{"formula": "nonpolar o-phase (Pbcn) Hf0.5Zr0.5O2 (011) film with 8 layers of metal ions and vacuum on both sides", "case": "hkl relative to a 4.9 Å × 5.7 Å × 5.2 Å cell, alternating Hf and Zr cation planes, each surface covered with 3 H2O per 38 Å² cell", "xc": "PBEsol on r²SCAN+rVV10 geometries", "remark": "not checked against measurements", "energy with respect to the bulk monoclinic (P21/c) phase and isolated H2O at 0 K [meV per cation]": 84.1, "bulk energy of the parent phase with respect to monoclinic P21/c bulk [meV per cation]": 146.2}
{"formula": "aqueous-phase Si–N bond scission by H3PO4 + H3O⁺ in the SiCN model cluster Si(CH3)3-NHSiH3", "case": "extra explicit H2O: 3, etchant: 1 mol/L, preassociated, pathway: direct, no adduct", "xc": "r²SCAN-D4/SMD//B3LYP-D4", "remark": "this method missed its lab check; ωB97M-V's Si-N barriers are far below those from measured etch rates", "Gibbs free energy barrier at 25 °C (largest rise from the reactants or any preceding minimum) [kJ/mol]": 29.6, "log10(k_Eyring/s⁻¹) per bond at 25 °C with 1 mol/L pre-associated etchant": 7.6}
{"formula": "Ca-Hf co-doped wurtzite GaN with 16.7% Ca and 16.7% Hf on the cation sites", "case": "(0001) thin film, 0% epitaxial strain, one Ga32Ca8Hf8N48 SQS supercell, lowest unconstrained path found for ferroelectric switching of 48 f.u.", "xc": "LDA", "remark": "not checked against measurements", "ferroelectric switching barrier [meV per formula unit]": 82.1}
{"formula": "amorphous indium gallium oxide with an atomic In:Ga ratio of 3:1", "case": "O atom (bonded to 4 In; 2.87 Å from the defect) at interstitial H (charge +1; as a hydroxyl; nearest metals In at 2.7 Å, In at 2.7 Å, In at 2.8 Å, In at 2.9 Å and In at 3.0 Å)", "xc": "r2SCAN", "remark": "such values missed their lab check; a learned potential made the glass; includes a lasting rearrangement of the glass", "nuclear quadrupole coupling constant C_Q of ¹⁷O [MHz]": -3.16, "asymmetry parameter η of the electric field gradient tensor": 0.30}
{"formula": "gas-phase conversion of WOClI3 to WOI4 via protonolysis by HI with release of HCl", "xc": "transition-state theory with Eckart tunneling on PW6B95-D3(BJ)//ωB97X-D3(BJ)", "remark": "the same calculation in ωB97M-V missed its lab check on rates", "common logarithm of the high-pressure limiting rate coefficient in cm³ molecule⁻¹ s⁻¹ at 100 °C": -19.1, "common logarithm of the high-pressure limiting rate coefficient in cm³ molecule⁻¹ s⁻¹ at 200 °C": -18.1, "common logarithm of the high-pressure limiting rate coefficient in cm³ molecule⁻¹ s⁻¹ at 300 °C": -17.4, "common logarithm of the high-pressure limiting rate coefficient in cm³ molecule⁻¹ s⁻¹ at 400 °C": -16.9}
{"formula": "3C-SiC", "case": "C–C complex (C_Si–C_Si), lowest formation energy configuration for each q", "xc": "DD-r²SCAN", "remark": "not checked against measurements", "lowest principal elastic dipole moment at charge +2 and E_F = E_v (positive sign: defect expands the lattice) [eV]": -30.1, "second-largest principal value of the elastic dipole tensor P_ij at q = +2 with the Fermi level at the valence band edge (positive sign for expansion) [eV]": -26.8, "highest elastic dipole principal value for the defect with charge +2, Fermi level at the top of the valence band (expansion positive) [eV]": -7.4}
{"formula": "baddeleyite-type HfO2", "case": "Li–Si complex (Li_i–Si_Hf), q = 0, S = 1/2, approximately C1 symmetry", "xc": "PBEsol on HSE06 geometries", "remark": "this charge is never the stable one", "combined contribution of all hafnium atoms to the net spin magnetisation [electrons]": 0.05, "combined contribution of all lithium atoms to the net spin magnetisation [electrons]": 0.11, "combined contribution of all oxygen atoms to the net spin magnetisation [electrons]": 0.34, "combined contribution of all silicon atoms to the net spin magnetisation [electrons]": 0.50}
{"formula": "TaAs", "sg": "I41md", "case": "free-standing 1.17 nm thick (001) film, 8 atomic layers, unlike faces with the top one Ta-terminated, with 8.4 O atoms/nm² adsorbed in an ordered layer on the top face, 300 K, current along the less conductive in-plane <100> axis", "xc": "RPBE on rescaled r²SCAN geometries", "remark": "not checked against measurements", "G_ball/W [G₀/nm]": 4.48, "ballistic conductance per unit cross-sectional area [×10¹⁵ S/m²]": 0.294, "ballistic conductance per unit area relative to bulk": 7.25, "relative conductivity σ/σ_bulk (constant-τ approximation, same τ for both)": 7.02}